DFT results

When the gas-phase dissociative ionization e⁻ + ScCl3(NHMe2) → ScCl2(NHMe2) + Cl⁺ + 2 e⁻ is calculated with r²SCAN-D4//ωB97X-D3(BJ) (remark: not checked against measurements), the thermochemical threshold energy at 0 K is 18.45 eV.
When a gallium-on-silicon substitution in 3C-silicon carbide is calculated with DFT (r2SCAN), the unpaired electrons (charge 0) is 1 and the unpaired electrons (charge -1) is 0.0.
We ran PBE0-D3(BJ)//ωB97X-D3(BJ) on the gas-phase ligand exchange TiI4 + TiCl4 → TiClI3 + TiCl3I (remark: not checked against measurements) and found that its reaction enthalpy at 298 K is 0.9 kJ/mol.
When an In atom (neighbours O at 2.14, 2.14, 2.21 and 2.27 Å; nearest metal In at 3.40 Å; 2.09 Å from the defect) with the most spin in its sphere at an O vacancy holding two H (charge +1; as H2; the missing O was bonded to 2 In and 2 Zn; nearest metals In at 2.1 Å, Zn at 2.3 Å, In at 2.6 Å, Zn at 3.0 Å and Ga at 3.4 Å) in amorphous In-Ga-Zn oxide (In:Ga:Zn = 1:1:2) is calculated with HSE06 on r²SCAN geometries (remark: a learned potential made the glass; it may ionize in a larger cell; this form is never the stable one in HSE06), the net s spin on the atom (in its PAW sphere) is 0.202 electrons, the net p spin on the atom (in its PAW sphere) is 0.074 electrons and the net d spin on the atom (in its PAW sphere) is 0.009 electrons.